## CdSiN2 (space group I-42d), (001) in-plane biaxial strain of +2.4%
LDA results
computed smallest direct gap: 2.374 eV

## SrBaCu2As2 (space group P-3m1)
PBEsol results
volume: 22.9 Å³/atom

## Ga3AlSb4 (space group P-43m), 8 GPa
r2SCAN results
lattice constant a: 5.918 Å
density: 5.793 g/cm³
mean distance to the nearest neighbour: 2.561 Å
shortest distance from Al to its first shell of neighbours: 2.571 Å
longest distance from Al to its first shell of neighbours: 2.571 Å
change in volume: -10.78 %

## Pb3HgTe4 (space group Cmmm)
LDA results
remark: doubtful: it includes the strain energy of another functional's geometry
formation energy: -0.26 eV/atom

## BaGa2O4 (space group P6322)
HSE06 results
mean electron effective mass: 0.38 m_e

## ZrSe3 (space group P21/m), (001) in-plane biaxial strain of +3%
r2SCAN+D3(BJ) results
energy relative to the unstrained cell: 15.81 meV/atom
mean in-plane stress, positive in tension: 3.345 GPa

## MgIr2Ga (space group P4/mmm), (100) in-plane biaxial strain of -1.5%
PBEsol results
volume: 13.7 Å³/atom

## AlB2-type ScB2, (0001) in-plane biaxial strain of -1.6%
PBEsol results
density of states within about 0.2 eV of the Fermi level: 0.312 states/eV per atom
mean Fermi velocity: 6.140 10⁵ m/s
energy relative to the unstrained cell: 8.914 meV/atom
mean in-plane stress, positive in tension: -9.097 GPa